Calculated properties

(001) BiLa3Te2 surface [Cmmm] by r²SCAN -> surface formation energy 0.48 J/m^2
ZnCu2SiSe2S2 [P1], temperature: 300, bands: hse06, carriers: holes, doping: 19 by phonons at Γ and the response to a field (r²SCAN) -> static relative permittivity supplied to AMSET 9.7, effective POP energy 34 meV
MoHf2Si2 [P4/mbm] by Ziman's formula (on r²SCAN's electron-phonon coupling, with PBEsol's spin-orbit correction) -> phonon-limited TCR at 300 K (r2SCAN, including any SOC correction) 0.371 % per K
NiSrGe2 [Cmcm] by G0W0 from r²SCAN -> τ_e at 2 eV (G₀W₀) 6.7 fs, G0W0 electron inelastic mean free path at 2 eV 4.5 nm, G0W0 electron inelastic mean free path at 5 eV 1.5 nm, G0W0 hole lifetime at 2 eV 4.0 fs, G0W0 hole inelastic mean free path at 2 eV 0.5 nm
NbZrN [P4/nmm] by r²SCAN, from the Fermi surface -> average plasma frequency ω_p 4.85 eV
β-GaO2H by AMSET without the carriers' screening of phonons (r²SCAN's bands fitted to HSE06's, with spin-orbit coupling) -> fraction of hole scattering due to polar phonons in the pure crystal at 600 K 83 %, p-type power factor anisotropy at 600 K (AMSET, best-axis peak over worst-axis value at the same doping) 2.4, (S²σ)_max for hole doping along the highest-PF axis (AMSET, T = 600 K) 4.0 μW/(cm K²), AMSET electrical conductivity at 600 K for a hole concentration of 10¹⁹ cm⁻³ 1 S/cm, μ_p from AMSET at 600 K and 10¹⁹ holes/cm³ 1 cm² V⁻¹ s⁻¹
TlRbSiS3 [C2/m] by G0W0 from r²SCAN (with r²SCAN's spin-orbit coupling added) -> calculated direct bandgap E_g,dir (G0W0 with SOC) 4.13 eV, calculated energy difference between the lowest direct and fundamental quasiparticle gaps (G₀W₀ including spin–orbit coupling) 0.22 eV
Sc3Te3Se [I4132] by r²SCAN -> average volume per atom 26.8 Å3/atom
(101) InCuSiTe4 surface [I-4] by r²SCAN+rVV10 -> surface formation energy 0.49 J/m^2
kesterite ZnCu2GeS4 by perturbation theory (r²SCAN) -> AMSET input high-frequency relative permittivity 8.2
CaGeP2O8 [C2/c] by HSE06 -> 300 K lattice thermal conductivity (LTC) along a from the Peierls–Boltzmann equation using HSE06 2.17 W m⁻¹ K⁻¹, lattice contribution to the thermal conductivity along b at 300 K (Boltzmann transport, HSE06 hybrid functional) 4.81 W m⁻¹ K⁻¹, phonon thermal conductivity along c at 300 K from Boltzmann transport calculations with the HSE06 hybrid functional 3.18 W m⁻¹ K⁻¹, Λ at κ_cum/κ_L = 0.5 (HSE06 phonon BTE, 300 K) 15.8 nm, average lattice thermal conductivity without isotope scattering at 300 K from the Boltzmann transport equation using HSE06 3.43 W m⁻¹ K⁻¹, relative contribution of four-phonon processes to the scattering of heat-carrying modes at 300 K, from the Boltzmann transport equation with HSE06 13.4 %
(100) CsTeSe3 surface [P21/c] by r²SCAN+rVV10 -> surface formation energy 0.36 J/m^2
MoNb4Se2S2 [C2/m] by r²SCAN -> average volume per atom 17.7 Å3/atom
Y2CTe [R-3m], temperature: 300 by Boltzmann equation in r²SCAN -> average frequency-normalised phonon broadening at 300 K at the r2SCAN level 2.4 %, relative coherence contribution to the lattice thermal conductivity at 300 K (BTE, r2SCAN) 2.00 %
(210) Rh3Fe13 surface [P4/mmm] by r²SCAN -> surface formation energy 2.54 J/m^2
SnCu2Se2S [Cc], temperature: 300, grain: 20 by r²SCAN (remark: without scattering by electrons) -> r2SCAN Boltzmann-transport lattice thermal conductivity κ_l along the best-conducting direction at 300 K 3.95 W m⁻¹ K⁻¹, isotopically pure average lattice thermal conductivity at 300 K (r2SCAN, BTE) 3.74 W m⁻¹ K⁻¹, κ_ph,a (300 K, r2SCAN BTE) 3.84 W m⁻¹ K⁻¹, r2SCAN lattice thermal conductivity κ_L in the b direction at 300 K from the phonon Boltzmann equation 3.44 W m⁻¹ K⁻¹, κ_L,c(300 K) from DFT (r2SCAN) + phonon BTE 3.82 W m⁻¹ K⁻¹